{"formula": "rutile TiO2", "sg": "P42/mnm", "case": "Mo on Ti's site, charge +1, spin 1/2, about Cs symmetry, nucleus: Ti with 6 O at 1.91 to 2.02 Å, 2.99 Å from the atom with the most spin, mean of 2 alike", "xc": "hybrid DFT (HSE06)", "remark": "hardly checked against measurements for such a metal; its structure isn't quite that of the measured centre", "isotropic ⁴⁷Ti hyperfine coupling a [MHz]": -9.17, "axial ⁴⁷Ti hyperfine coupling b (A∥ = a + 2b) [MHz]": 0.33}